Computed values

Calculations on ordered In0.25Al0.75Te (space group No. 186) with DFT-LDA yield a calculated band gap of 0.73 eV. Calculations on K3NaMoWO8 (space group P3m1) with evGW0@r2SCAN yield a calculated band gap of 7.46 eV. With DD-r2SCANH, we obtain for Al2As2GaSb (space group No. 119) (+0.75% uniaxial strain along [100]) a calculated band gap of 1.64 eV. Calculations on ordered Hf0.25Ti0.75N (space group No. 25) with MS0 yield a calculated band gap of 0.00 eV.